Calculated properties

hybrid DFT (HSE06) predicts that cubic perovskite CsCaF3 has a static k value of 8.7.